We ran r²SCAN on r²SCAN+rVV10 geometries on a freestanding (001)-oriented antipolar Pbca Hf₀.₅Zr₀.₅O₂ thin film with a thickness of 6 cation layers (hkl relative to a 10.0 Å × 5.2 Å × 5.1 Å cell, alternating Hf and Zr cation planes, unpassivated) (remark: not checked against measurements; it may have no barrier to the lower form; only metastable) and found that its surface energy σ (mean of both faces) is 1.88 J/m², its total energy relative to the bulk m-phase (P21/c) is 554.5 meV per cation and its size of the vacuum-level shift from one face to the other is 0.00 eV.